Computed values

the reaction Ru(acac)(CO)2* → Ru(CO)2* + acac* on Ru(0001), acac: acetylacetonate | r2SCAN+rVV10//rev-vdW-DF2 (remark: this method puts whole depositions too far uphill) | reaction energy (each species adsorbed separately): 0.02 eV